DFT results

At the PET-MAD-S 1.6 (machine-learned potential) level, Al6SbPAs4 in Cm shows a mixing energy relative to Al$_3$PAs$_2$ and Al$_3$SbAs$_2$ in the Imm2 structure of 12.50 meV atom⁻¹.
At the DFT-PBE level, a (111)-oriented surface of L12 HfIr$_3$ (9.1 Å thick film) (remark: doubtful: it includes the strain energy of another functional's geometry) shows a surface energy of 2.43 J/m2.
At the SevenNet-0 (machine-learned potential) level, a neutral Al vacancy (next to 1 Al and 3 Se) in a sheet of Al2SeS (36-atom cell, from the pure elements) shows an E$_{form}$ of 1.64 eV.
At the DFT-PBE level, a neutral oxygen monovacancy (site 2 of 5) in CdZn$_4$O$_5$ in Cm, #8 (30-atom supercell, elemental reference states) shows an E$_{form}$ of 3.29 eV.